First-principles data

Formula; Symmetry; Method; Longitudinal speed of sound in a polycrystal [km/s]; Transverse speed of sound in a polycrystal [km/s]; Elastic Debye temperature [K]
ordered AlAs0.25Sb0.5P0.25; Pm; PBE; 5.346; 3.064; 341.9